cubic Lu₂FeP₂ (lutetium iron phosphide) (Pn-3m) | DFT (PBE) | magnetic moment per atom: 0.4 μB per atom
triclinic F₁₀O₄W₃ (P1) | r2SCAN+D4 | magnetic moment per atom: 0.0 μB per atom
orthorhombic BaBeHN (Pmc2₁) | PBE0 | magnetic moment per atom: 0.0 μB per atom
HgSO4 (Pmn21) | r2SCANh | magnetic moment per atom: 0.0 μB per atom
monoclinic BiClHgS₂ (P2₁/m) | DFT-LDA | magnetic moment per atom: 0.0 μB per atom
tetragonal Mn-Pd-Pt compound Mn₃Pd₂Pt (P4/mmm) | DFT (PBE) | magnetic moment per atom: 0.0 μB per atom
rhombohedral B₃N₇Si₃ (R3) | r2SCAN meta-GGA | magnetic moment per atom: 0.0 μB per atom
cubic Mn-Co-Pt compound Mn₈Co₃Pt₅ (Pm-3m) | r2SCAN meta-GGA | magnetic moment per atom: 2.3 μB per atom